Crystal  Space group  System  Functional  Remark  Result  experimental value
wolframite-type gallium orthotantalate  -  -  G0W0+BSE  -  BSE refractive index at 589 nm 2.192  -
ordered Ga0.5Al0.5Bi  R3m  -  PET-OMat-S (machine-learned potential)  -  V/N 33.8 Å³ per atom  -
VFeCoAl  F-43m  -  r2SCAN  -  V/N 11.5 Å³ per atom  -
NaFe2BiO6  R3  -  SevenNet-0 (machine-learned potential)  doubtful: it relaxed to a cell whose proportions differ from the given one's by over 8%  V/N 12.2 Å³ per atom  -
La2Zr2O7 (lanthanum zirconium oxide)  C2/m  -  PBEsol  -  average electronic part of the relative permittivity 3.884; n_∞ (orientational average) 1.971  -
TiWS2Te2  P-6m2  -  r2SCAN+rVV10  -  total magnetic moment per atom 0.02 Bohr magnetons per atom  -
monoclinic hafnium dioxide  P21/c  +3% uniaxial strain along [001]  evGW0@PBEsol  -  theoretical energy band gap 6.09 eV  unstrained HfO2 (monoclinic, P21/c): band gap 5.7 eV
TiPdGe  F-43m  -  PBEsol  -  theoretical energy band gap 0.71 eV  -
RhAl3  C2/c  -  PBEsol  without LO-TO splitting  highest phonon wavenumber at q = 0 (without LO–TO splitting) 410 cm-1  -
TiRhCoNi  Pmmm  -  SOGGA11  -  theoretical energy band gap 0.00 eV  -
β-trisilicon tetranitride  P63/m  -2.25% uniaxial strain along [11-20]  r2SCAN  -  theoretical energy band gap 4.86 eV  unstrained Si3N4 (amorphous): band gap 5.0 eV (298 K)
AlB2P2Sb  P3m1  -  PET-MAD-S 1.6 (machine-learned potential)  -  formation energy -0.08 eV per atom  -